{"formula": "initially bare Si(100), with buckled dimers (p(2×2)), then modified (added HCl: 6.8 per nm²)", "case": "recoil ejection of SiCl3 from the surface, kick along the outward normal to the group SiCl3 as a whole, which has 1 Si-Si bond to the surface and whose Si lies 1.03 Å below the highest atom, 1.18 nm² cell at 0 K", "xc": "r2SCAN", "remark": "this method missed its lab check on differences between elements' cohesive energies", "energy cost of removing a neutral SiCl3 group with both fragment and surface held rigid [eV]": 2.89}